Computed values

Compound  Space group  System  Functional  Remark  Result
alpha-GaN  -  F in an interstitial position, minimum-energy configuration at every charge state  HSE  not checked against measurements  lowest principal value of the elastic dipole (positive if it expands the crystal) (charge -1, Fermi level at the valence band top) 9.4 eV; middle principal value of the elastic dipole (positive if it expands the crystal) (charge -1, Fermi level at the valence band top) 9.4 eV; highest principal value of the elastic dipole (positive if it expands the crystal) (charge -1, Fermi level at the valence band top) 12.0 eV
[Ni(C5H10NO2S)(H2O)3]⁺ in aqueous solution  -  octahedral, triplet, ligand bound by 1 amine N, 1 carboxyl O and 1 thioether S; ligand, in any protonation state: L-methioninate  B3LYP-D4/C-PCM with no outer waters  -  bond length from Ni to the ligand's carboxyl O 2.050 Å; bond length from Ni to the ligand's amine N 2.060 Å; bond length from Ni to the ligand's thioether S 2.448 Å; shortest bond length from Ni to water 2.115 Å; longest bond length from Ni to water 2.150 Å
perovskite cell of 8 SrTiO3 units with 4 of its strontium atoms replaced by calcium  -  one quasi-random cell, (001) film at -2% biaxial strain, space group P42mc, pseudocubic axes a ≤ b  DFT-LDA  the same calculation in r2SCAN+rVV10 missed its lab check; the perovskite cell's tilts and polarity may come from its cation order; for one orientation of the dopants; the cell is polar, so this may be a frozen ferroelectric's response; r2SCAN+rVV10 missed a lab check of how strain shifts anatase's soft mode; omits the quantum motion that keeps real SrTiO3 non-polar  soft-mode frequency along a 80 cm-1; soft-mode frequency along b 80 cm-1; soft-mode frequency along c 57 cm-1; soft-mode share of the ionic permittivity along a 0.27; soft-mode share of the ionic permittivity along b 0.27; soft-mode share of the ionic permittivity along c 0.46
formation of Mo(CO)2* and N* from MoN(CO)2* on the Mo/N-terminated β-Mo2N(001) slab  -  -  harmonic transition-state theory on optB88-vdW//rev-vdW-DF2  the same calculation in rev-vdW-DF2 missed its lab check on barriers; the barrier may be far too high, as the path may not begin at the reactant's lowest pose  log10 of the forward rate constant in s⁻¹ (200 °C) 4.5; log10 of the forward rate constant in s⁻¹ (300 °C) 6.0; log10 of the forward rate constant in s⁻¹ (400 °C) 7.0
adsorbed acetylacetonato complex Zn(C2H5)(acac) on Ni(111)  -  acac: acetylacetonate  optB88-vdW//rev-vdW-DF2  the same calculation in rev-vdW-DF2 missed its lab check; some starts fell apart, so it may be short-lived  adsorption energy (negative if bound) -2.00 eV; formation energy (against Zn(s), CH4(g), H2O(g) and H2(g)) 4.79 eV
gas-phase dissociative ionization e⁻ + Ru(allyl)(CO)3 → Ru(CO)3⁺ + allyl + 2 e⁻  -  -  r²SCAN-D4//ωB97X-D3(BJ)  not checked against measurements  thermochemical threshold energy at 0 K 10.21 eV
gas-phase reaction BMe2(OiPr) → BMe(OiPr) + Me  -  -  a collision-limit estimate on r²SCAN-D4//PBE0-D3(BJ)  not checked against measurements  log10 of an upper bound on the high-pressure rate constant in s⁻¹ (200 °C) -24.8; log10 of an upper bound on the high-pressure rate constant in s⁻¹ (300 °C) -17.3; log10 of an upper bound on the high-pressure rate constant in s⁻¹ (400 °C) -11.9
Ru  #194  Pt solute–vacancy exchange jump into a neighboring Ru site, jump vector (0.33, 0.67, 0.5) in fractional coordinates, jump length 2.64 Å  PBEsol + a wind-force scattering model  the same calculation in r2SCAN missed its lab check; its sign is often wrong in transition metals  electron-wind coefficient K, the wind's effective charge times the resistivity (negative if pushed along the electron flow) (current along the jump) 26 μΩ cm
an isolated pair of neutral Al and K atoms  -  lowest electronic state found, head-on collision, by centre-of-mass energy  scalar-relativistic Hartree-Fock  not checked against measurements  distance of closest approach (at 1000 eV) 0.4246 Å; distance of closest approach (at 3000 eV) 0.2597 Å
Cl occupying the oxygen site in amorphous 1:1:2 In-Ga-Zn oxide  -  at EF = E_CBM, against ½Cl2 and ½O2  HSE  a learned potential made the glass; not checked against measurements; some of its traps are shallow in r2SCAN, and may ionise in a larger cell  standard deviation over sites of the formation energy (charge -1) 1.2 eV
interstitial-type O defect near the boundary of non-crystalline Al2O3 on non-crystalline InGa3Zn2O8  -  0.9 Å into the amorphous InGa3Zn2O8 from interface 2, bonded to 1 Al + 1 Ga + 1 O at charge +2, bonded to 1 Ga + 1 In + 1 Zn at charge -2  HSE  one site in one model; the glass itself may hold the carrier; this method missed its lab check; includes rebonding  mass-weighted displacement ΔQ between the charge states (+2/0) 11.0 amu^½ Å
4H-SiC  -  complex of a C interstitial and O in an interstitial position, 4H polytype, 0 charge state, C1 symmetry  RPBE at r²SCAN's lattice  -  mean distance from C to 2 C neighbours (for the defect's C) 1.524 Å; bond length O-C (at the defect) 1.478 Å
gaseous Ti(OMe)2  -  name: dimethoxotitanium  ωB97M-V//ωB97X-D3(BJ)  -  Ti 4s share of the extra electron's orbital in the relaxed anion 61 %; Ti 3d share of the extra electron's orbital in the relaxed anion 29 %; share of the extra electron's orbital in the relaxed anion that lies outside the free atoms' occupied shells 8 %; root-mean-square radius of the extra electron's orbital in the relaxed anion 2.5 Å
[Ru(S2O3)(H2O)5]⁺ in aqueous solution  -  octahedral, doublet, ligand bound by 1 S; ligand, in any protonation state: thiosulfate  B3LYP-D4/C-PCM with no outer waters  -  highest harmonic wavenumber 3794 cm-1
the aqueous cleavage of the Si-N bond of Si(OH)2-NH in the ring Si(OH)2NH(SiH2NH)2 (a cluster model of silicon nitride) by acid hydrolysis with H3O⁺  -  3 further explicit waters, etchant at 1 mol/L, an alternative to the lowest path found, associative path  LC-ωPBE-D3(BJ)/SMD//B3LYP-D4  this method missed its lab check; ωB97M-V's Si-N barriers are far below those from measured etch rates  Gibbs energy barrier at 25 °C (largest rise from the reactants or any minimum reached first) 43.2 kJ/mol
reaction Bi(NH2)3(g) + e⁻ → Bi(NH2)2⁺(g) + NH2⁻(g) + e⁻  -  -  ωB97M-V//ωB97X-D3(BJ)  not checked against measurements  thermochemical threshold energy at 0 K 8.41 eV
polar orthorhombic (Pca21) ZrO2 with Y on 6.25% of the cation sites and compensating vacancies on 1.56% of the O sites  -  Zr30Y2O63 SQS supercell, one configuration, matched to the polar phase's (001) plane at -2% biaxial strain, own lowest-energy orientation  r²SCAN+rVV10  not checked against measurements  shortest edge of the pseudocubic cell 4.975 Å; middle edge of the pseudocubic cell 5.175 Å; longest edge of the pseudocubic cell 5.304 Å
O vacancy with 2 added F atoms near the amorphous SiO2/amorphous InGaZnO4 interface  -  at a depth of 2.2 Å in amorphous InGaZnO4 from interface 2  HISS  one site in one model; the defect moves or rebonds away from this site; an unsure charge correction; a lower structure may be missing; not checked against measurements  passivation reaction energy (negative if exothermic) exchanging atoms with F2 molecules (Fermi level at mid-gap of amorphous InGaZnO4) -4.93 eV; passivation reaction energy (negative if exothermic) from 2 HF, releasing H2 (Fermi level at mid-gap of amorphous InGaZnO4) 1.15 eV
SiClN(CH3)2_ads → SiN(CH3)2_ads + Cl_ads on silicon-terminated TiSi2(111) with the C54 structure  -  -  harmonic transition-state theory on rev-vdW-DF2  this method missed its lab check on barriers  log10 of the forward rate constant in s⁻¹ (200 °C) 7.7; log10 of the forward rate constant in s⁻¹ (300 °C) 8.8; log10 of the forward rate constant in s⁻¹ (400 °C) 9.5; log10 of the backward rate constant in s⁻¹ (300 °C, per site at unit coverages) 10.5
gas-phase dissociation GaCl(NEtMe) → Ga(NEtMe) + Cl  -  -  CCSD(T)//ωB97X-D3(BJ)  not checked against measurements  bond dissociation energy at 0 K 2.43 eV
clean Si0.25Ge0.75(001)-2×1  -  band of the antisymmetric Si-H stretch of SiH2 bonded to two Si (one mode per cell) at the reacting site after the step Si2H6(g) → Si2H5* + H* (at the two atoms of one dimer (bare Si and bare Si)), supercell cross-section 2.5 nm²  rev-vdW-DF2  not checked against measurements; the product may have lower forms  infrared intensity (per cell, field normal to the surface) 0.2 km/mol
SiBCN glass (H atomic fraction 8%, model stoichiometry Si28B24N54C8H10)  -  reaction B-C + HF → B-F + H-C of one molecule with one B-C bond, at one 1.64 Å bond picked for a low product, with the attacked B bonded to 1 N and 2 C, and the leaving C to 2 B and 2 Si at angles of 91°, 117° and 121° to the bond, before the molecule comes  r²SCAN+rVV10  the glass is a bond-switching model  Bader charge of the attacked B 1.93 e; Bader charge of the leaving C -2.56 e
3C-GaP  -  Cl dopant on a P site, 1×10²⁰ cm⁻³ of defects in the +2 charge state, neglecting phonon-carrier scattering  r²SCAN + T-matrix and Boltzmann transport  this method missed its lab check on dopants that give free carriers  lattice thermal conductivity at 300 K (with only the defect's mass change) 103 W/(m K)
gaseous Cu(NH3)  -  name: amminecopper  B2GP-PLYP-D3(BJ)//ωB97X-D3(BJ)  not checked against measurements; the ion is at best metastable  adiabatic electron affinity 0.31 eV; anion vertical detachment energy 0.35 eV
amorphous indium gallium zinc oxide with an atomic ratio of In:Ga:Zn = 5:1:3  -  In atom (bonded to 5 O and 1 H; to 5 O without the defect; 1.93 Å from the defect) at an O vacancy holding one H (charge +1; as H on metal; the missing O was bonded to 3 In and 1 Zn; nearest metals Zn at 1.6 Å, In at 2.1 Å, In at 2.6 Å, Zn at 3.0 Å and In at 3.0 Å)  r²SCAN  such values missed their lab check, which had only other elements; a learned potential made the glass  quadrupole coupling C_Q of ¹¹⁵In 125 MHz; field-gradient asymmetry η 0.37
Si(100)-(2×1) passivated with one H per dimer atom (two per dimer)  -  etch step (*Ge)2(*SiH)SiF + HF(g) + H2O(g) → (*Ge)2SiF2 + *SiH2 + H2O(g) (HF breaking the Si-Si dimer bond, with H2O as the proton's relay; Ge in place of two of the site's Si neighbours), 1.18 nm^2 surface supercell  rev-vdW-DF2//r²SCAN+rVV10  r2SCAN+rVV10 missed its lab check on barriers  activation barrier (from the adsorbed state) 1.05 eV; transition-state energy (relative to the separated reactants) 0.31 eV; reverse barrier (from the adsorbed products) 1.93 eV
interstitial O in amorphous In-Ga oxide (In:Ga = 1:2)  -  at a site where it rests at charge 0 as a peroxide ion, with O bonded to Ga at 1.95 Å, In at 2.31 Å, In at 2.54 Å, and O bonded to In at 2.19 Å, In at 2.22 Å, In at 2.49 Å  HSE06 (relaxed in HSE06)  a learned potential made the glass; not checked against measurements, and a related check on crystals missed; one site in one model  transition level below conduction band (0/-1) 1.51 eV; transition level below conduction band (-1/-2) 1.38 eV; transition level above valence band (0/-2) 1.49 eV; transition level above valence band (0/-1) 1.43 eV; transition level above valence band (-1/-2) 1.55 eV
Q³ α-cristobalite SiO2(101) surface (4.9 SiOH nm⁻²)  -  band of the antisymmetric Mo-Cl stretch of Cl bonded to Mo (one mode per cell) at the reacting site after the step O-MoCl4* + NH3 → O-MoCl3(NH2)* + HCl (earlier: MoCl5 binds at O-H and loses Cl as HCl), supercell cross-section 1.6 nm²  GGA-PBEsol  not checked against measurements; the product may have lower forms  infrared intensity (per cell, field normal to the surface) 0.4 km/mol
Mo–Cd pair (neutral atoms, isolated)  -  collision: head-on, energy: CM frame, electronic state: lowest found  scalar-relativistic LDA  not checked against measurements  distance of closest approach (at 1000 eV) 0.695 Å; distance of closest approach (at 3000 eV) 0.494 Å
Rh  Fm-3m  (557) surface, unreconstructed, vicinal to (111)  LDA on rescaled PBEsol geometries  not checked against measurements  surface energy 2.9 J/m²
nitrogen substituting for oxygen in amorphous gallium zinc oxide with Ga:Zn = 1:5  -  -  HSE06 (relaxed in HSE06)  a learned potential made the glass; not checked against measurements, and a related check on crystals missed  standard deviation over sites of the transition level (+1/-1) 0.34 eV; standard deviation over sites of the transition level (+1/0) 0.52 eV; standard deviation over sites of the transition level (0/-1) 0.31 eV; standard deviation over sites of the transition level above valence band (+1/-1) 0.36 eV; standard deviation over sites of the transition level above valence band (+1/0) 0.54 eV; standard deviation over sites of the transition level above valence band (0/-1) 0.31 eV
interstitial Cu in amorphous Y2Si2O7  -  charge state -1, EF at midgap, averaged over the lowest-energy site of each cell  PBEsol on r²SCAN geometries  not checked against measurements; a learned potential made the glass; the glass settled further in some cells  solution energy (against bulk Cu) 3.17 eV; solution energy (against a free Cu atom) -0.91 eV